Calculated properties

transition-state theory with Eckart tunneling on r2SCAN-D4//ωB97X-D3(BJ) gives the gas-phase protolysis Ta((CH3)3CN)(N(CH3)2)3 + CH3CH(CH3)OH → Ta(CH3CH(CH3)O)((CH3)3CN)(N(CH3)2)2 + HN(CH3)2 (remark: the same calculation in ωB97M-V missed its lab check on rates; overstated, as the saddle lies below the reactants) a log10 of the bimolecular rate constant in cm³/(molecule·s) at 100 °C (high-pressure limit) of -11.5, a log10 of the bimolecular rate constant in cm³/(molecule·s) at 200 °C (high-pressure limit) of -12.5, a log10 of the bimolecular rate constant in cm³/(molecule·s) at 300 °C (high-pressure limit) of -13.2 and a log10 of the bimolecular rate constant in cm³/(molecule·s) at 400 °C (high-pressure limit) of -13.6.

transition-state theory with Eckart tunneling on PBE0-D3(BJ)//ωB97X-D3(BJ) predicts that the gas-phase ligand-exchange reaction TiF<sub>4</sub> + In(CH<sub>3</sub>)<sub>3</sub> → Ti(CH<sub>3</sub>)F<sub>3</sub> + In(CH<sub>3</sub>)<sub>2</sub>F (remark: not checked against measurements; a lower saddle may exist; overstated, as the saddle lies below the reactants) has a log10 of the bimolecular rate constant in cm³/(molecule·s) at 100 °C (high-pressure limit) of -18.6, a log10 of the bimolecular rate constant in cm³/(molecule·s) at 200 °C (high-pressure limit) of -16.6, a log10 of the bimolecular rate constant in cm³/(molecule·s) at 300 °C (high-pressure limit) of -16.0 and a log10 of the bimolecular rate constant in cm³/(molecule·s) at 400 °C (high-pressure limit) of -15.8.

transition-state theory with Eckart tunneling on PW6B95-D3(BJ)//ωB97X-D3(BJ) gives the gas-phase oxidative addition RuH2(PF3)3 + CH3CH2I → RuH2(C2H5)I(PF3)3 (remark: the same calculation in ωB97M-V missed its lab check on rates; may be far slower at low pressure; backside and radical paths weren't searched) a log10 of the bimolecular rate constant in cm³/(molecule·s) at 100 °C (high-pressure limit) of -25.4, a log10 of the bimolecular rate constant in cm³/(molecule·s) at 200 °C (high-pressure limit) of -23.5, a log10 of the bimolecular rate constant in cm³/(molecule·s) at 300 °C (high-pressure limit) of -22.2 and a log10 of the bimolecular rate constant in cm³/(molecule·s) at 400 °C (high-pressure limit) of -21.3.

transition-state theory with Eckart tunneling on ωB97M-V//ωB97X-D3(BJ) predicts that the protonolysis reaction Ta(CH<sub>3</sub>)Cl<sub>2</sub>F<sub>2</sub>(g) + HF(g) → TaCl<sub>2</sub>F<sub>3</sub>(g) + CH<sub>4</sub>(g) (remark: this method missed its lab check on rates) has a log10 of the bimolecular rate constant in cm³/(molecule·s) at 100 °C (high-pressure limit) of -16.1, a log10 of the bimolecular rate constant in cm³/(molecule·s) at 200 °C (high-pressure limit) of -15.6, a log10 of the bimolecular rate constant in cm³/(molecule·s) at 300 °C (high-pressure limit) of -15.3 and a log10 of the bimolecular rate constant in cm³/(molecule·s) at 400 °C (high-pressure limit) of -15.0.

transition-state theory with Eckart tunneling on r2SCAN-D4//ωB97X-D3(BJ) predicts that the gas-phase protolysis AlH(CH3)2 + (CH3)2NNH2 → AlH(CH3N(CH3)NH)(CH3) + CH4 (remark: the same calculation in ωB97M-V missed its lab check on rates) has a log10 of the bimolecular rate constant in cm³/(molecule·s) at 100 °C (high-pressure limit) of -14.7, a log10 of the bimolecular rate constant in cm³/(molecule·s) at 200 °C (high-pressure limit) of -14.9, a log10 of the bimolecular rate constant in cm³/(molecule·s) at 300 °C (high-pressure limit) of -14.9 and a log10 of the bimolecular rate constant in cm³/(molecule·s) at 400 °C (high-pressure limit) of -14.9.

transition-state theory with Eckart tunneling on CCSD(T)//ωB97X-D3(BJ) gives the gas-phase ligand-exchange reaction ZrF<sub>4</sub> + SiH(CH<sub>3</sub>)<sub>3</sub> → ZrHF<sub>3</sub> + SiF(CH<sub>3</sub>)<sub>3</sub> (remark: not checked against measurements; its basis overbinds saddles with such heavy atoms, so the barrier is probably too low) a log10 of the bimolecular rate constant in cm³/(molecule·s) at 100 °C (high-pressure limit) of -25.7, a log10 of the bimolecular rate constant in cm³/(molecule·s) at 200 °C (high-pressure limit) of -23.3, a log10 of the bimolecular rate constant in cm³/(molecule·s) at 300 °C (high-pressure limit) of -21.8 and a log10 of the bimolecular rate constant in cm³/(molecule·s) at 400 °C (high-pressure limit) of -20.6.

transition-state theory with Eckart tunneling on r2SCAN-D4//ωB97X-D3(BJ) predicts that the gas-phase proton-transfer reaction W(OH)Cl5 + H2O → W(OH)2Cl4 + HCl (remark: the same calculation in ωB97M-V missed its lab check on rates) has a log10 of the bimolecular rate constant in cm³/(molecule·s) at 100 °C (high-pressure limit) of -22.3, a log10 of the bimolecular rate constant in cm³/(molecule·s) at 200 °C (high-pressure limit) of -20.6, a log10 of the bimolecular rate constant in cm³/(molecule·s) at 300 °C (high-pressure limit) of -19.4 and a log10 of the bimolecular rate constant in cm³/(molecule·s) at 400 °C (high-pressure limit) of -18.6.

transition-state theory with Eckart tunneling on r2SCAN-D4//ωB97X-D3(BJ) predicts that the Ir(Me-amd)(CO)<sub>2</sub> + N<sub>2</sub>H<sub>4</sub> → Ir(Me-amd)(NH<sub>2</sub>)<sub>2</sub>(CO)<sub>2</sub> oxidative addition in the gas phase (Me-amd: N,N'-dimethylacetamidinate) (remark: the same calculation in ωB97M-V missed its lab check on rates; spin-contaminated; may be far slower at low pressure) has a log10 of the bimolecular rate constant in cm³/(molecule·s) at 100 °C (high-pressure limit) of -37.7, a log10 of the bimolecular rate constant in cm³/(molecule·s) at 200 °C (high-pressure limit) of -32.9, a log10 of the bimolecular rate constant in cm³/(molecule·s) at 300 °C (high-pressure limit) of -29.8 and a log10 of the bimolecular rate constant in cm³/(molecule·s) at 400 °C (high-pressure limit) of -27.5.

transition-state theory with Eckart tunneling on r2SCAN-D4//ωB97X-D3(BJ) gives the gas-phase abstraction Mo(PhMe)2 + OH → Mo(cyclo[C(CH2)CHCHCHCHCH])(PhMe) + H2O (remark: not checked against measurements; in ωB97M-V at 300 °C it's limited by collisions, so only an upper bound; overstated, as the saddle lies below the reactants) a log10 of the bimolecular rate constant in cm³/(molecule·s) at 100 °C (high-pressure limit) of -9.3, a log10 of the bimolecular rate constant in cm³/(molecule·s) at 200 °C (high-pressure limit) of -9.2, a log10 of the bimolecular rate constant in cm³/(molecule·s) at 300 °C (high-pressure limit) of -9.2 and a log10 of the bimolecular rate constant in cm³/(molecule·s) at 400 °C (high-pressure limit) of -9.1.

transition-state theory with Eckart tunneling on PBE0-D3(BJ)//ωB97X-D3(BJ) predicts that the gas-phase ligand exchange MoH(O)2Br + AlH3 → MoH2(O)2 + AlH2Br (remark: not checked against measurements; in ωB97M-V at 300 °C it's limited by collisions, so only an upper bound; overstated, as the saddle lies below the reactants; the pair may be trapped as a complex) has a log10 of the bimolecular rate constant in cm³/(molecule·s) at 100 °C (high-pressure limit) of -9.4, a log10 of the bimolecular rate constant in cm³/(molecule·s) at 200 °C (high-pressure limit) of -9.4, a log10 of the bimolecular rate constant in cm³/(molecule·s) at 300 °C (high-pressure limit) of -9.4 and a log10 of the bimolecular rate constant in cm³/(molecule·s) at 400 °C (high-pressure limit) of -9.3.

transition-state theory with Eckart tunneling on PBE0-D3(BJ)//ωB97X-D3(BJ) gives the gas-phase abstraction TiCpCl3 + SiCl3 → TiCpCl2 + SiCl4 (remark: not checked against measurements; overstated, as the saddle lies below the reactants) a log10 of the bimolecular rate constant in cm³/(molecule·s) at 100 °C (high-pressure limit) of -13.8, a log10 of the bimolecular rate constant in cm³/(molecule·s) at 200 °C (high-pressure limit) of -14.4, a log10 of the bimolecular rate constant in cm³/(molecule·s) at 300 °C (high-pressure limit) of -14.8 and a log10 of the bimolecular rate constant in cm³/(molecule·s) at 400 °C (high-pressure limit) of -15.0.

transition-state theory with Eckart tunneling on CCSD(T)//ωB97X-D3(BJ) predicts that Sn(CH<sub>3</sub>)<sub>4</sub> + SiCl<sub>2</sub> → Sn(SiCl<sub>2</sub>CH<sub>3</sub>)(CH<sub>3</sub>)<sub>3</sub> (insertion, gas phase) (remark: the same calculation in ωB97M-V missed its lab check on rates; may be far slower at low pressure; its basis overbinds saddles with such heavy atoms, so the barrier is probably too low) has a log10 of the bimolecular rate constant in cm³/(molecule·s) at 100 °C (high-pressure limit) of -22.3, a log10 of the bimolecular rate constant in cm³/(molecule·s) at 200 °C (high-pressure limit) of -20.7, a log10 of the bimolecular rate constant in cm³/(molecule·s) at 300 °C (high-pressure limit) of -19.6 and a log10 of the bimolecular rate constant in cm³/(molecule·s) at 400 °C (high-pressure limit) of -18.8.